DFT results

Crystal  System  Method  Remark  O 1s binding energy shift without final-state effects, relative to the O average in the defect-free film [eV]  Initial-state contribution to the O 1s binding energy shift, referenced to the same atom with no defect present [eV]
amorphous oxide with a metal composition of In:Ga:Zn = 3:1:1  O atom (bonded to 1 In, 1 Ga and 2 Zn; 3.56 Å from the defect) at an O vacancy (charge +2; the missing O was bonded to 2 In and 2 Zn; nearest metals In at 2.0 Å, In at 2.2 Å, Zn at 2.6 Å, Zn at 2.9 Å and Zn at 3.1 Å)  DFT-r2SCAN  not checked against measurements; a learned potential made the glass; includes a lasting rearrangement of the glass; without the cell's charged background, about 0.2 eV higher per unit of positive charge; with the core hole its sign may differ  -0.15  0.01
amorphous In-Zn oxide (In:Zn = 2:1)  O atom (bonded to 3 In and 1 Zn; 3.01 Å from the defect) at an O vacancy (charge +2; the missing O was bonded to 3 In and 1 Zn; nearest metals Zn at 2.0 Å, In at 2.4 Å, In at 2.5 Å, In at 2.6 Å and In at 3.3 Å)  DFT-r2SCAN  not checked against measurements; a learned potential made the glass; without the cell's charged background, about 0.2 eV higher per unit of positive charge; with the core hole its sign may differ  0.60  0.55
amorphous In-Ga oxide (In:Ga = 1:5)  O atom (neighbours Ga at 1.85 Å (which has 4 O), Ga at 1.90 Å (4 O), Ga at 1.92 Å (5 O); 3.09 Å from the defect) at an O vacancy holding one H (charge -1; as H on metal; the missing O was bonded to 3 Ga; nearest metals Ga at 1.8 Å, Ga at 1.8 Å, Ga at 2.6 Å, Ga at 3.4 Å and Ga at 3.5 Å)  DFT-r2SCAN  not checked against measurements; a learned potential made the glass; metals trap two of the electrons, and in HSE06 such forms are almost never as stable as charge +1; includes a lasting rearrangement of the glass; without the cell's charged background, about 0.2 eV higher per unit of positive charge; with the core hole its sign may differ  -0.20  -0.75
amorphous Ga-Zn-O with Ga:Zn = 1:1  O atom (neighbours Ga at 1.85 Å (which has 4 O), Ga at 1.91 Å (4 O), Zn at 2.11 Å (4 O); 1.55 Å from the defect) at an O vacancy (charge +2; the missing O was bonded to 2 Ga and 2 Zn; nearest metals Ga at 1.8 Å, Ga at 2.0 Å, Zn at 2.1 Å, Zn at 2.6 Å and Zn at 3.4 Å)  DFT-r2SCAN  not checked against measurements; a learned potential made the glass; without the cell's charged background, about 0.2 eV higher per unit of positive charge; with the core hole its sign may differ  0.63  0.92